Computed values

formula & symmetry & system & functional & thermoelectric power for 10²¹ holes/cm³ at 600 K assuming a relaxation time inversely proportional to the density of states [μV K⁻¹] \\
\hline
CaCdO2 & Fd-3m, cubic & temperature: 600, bands: hse06, doping: 21 & Boltzmann transport with scattering in proportion to the density of states (r2SCAN's bands fitted to HSE06's, with spin-orbit coupling) & 187 \\
Cu2ZnSnO4 & C2/m, monoclinic & temperature: 600, bands: hse06, doping: 21 & Boltzmann transport with scattering in proportion to the density of states (r2SCAN's bands fitted to HSE06's, with spin-orbit coupling) & 231 \\